First-principles data

crystal & case & theory & remark & log10 of the first-order rate constant in s⁻¹ for barrier crossing from the adsorbed state at 100 °C & log10 of the first-order rate constant in s⁻¹ for barrier crossing from the adsorbed state at 200 °C & log10 of the first-order rate constant in s⁻¹ for barrier crossing from the adsorbed state at 300 °C & log10 of the first-order rate constant in s⁻¹ for barrier crossing from the adsorbed state at 400 °C \\
\hline
α-cristobalite SiO2(101) with 4.9 single silanols per nm² & reaction O-H* + Ti(OtBu)4 → O-Ti(OtBu)3* + tBuOH (first ligand exchange), 1.63 nm² cell & transition-state theory on r2SCAN+rVV10 & this method missed its lab check on barriers & 7.7 & 8.8 & 9.5 & 10.0 \\
(0001)-oriented beta-Si$_3$N$_4$ with surface concentrations of 6.0 NH$_2$/nm2 and 6.0 NH/nm2 & reaction N-H* + AlMeCl2 → N-AlCl2* + CH4 (first ligand exchange), 1.50 nm² supercell & transition-state theory on RPBE//r2SCAN+rVV10 & r2SCAN+rVV10 missed its lab check on barriers & -5.3 & -1.3 & 1.3 & 3.1 \\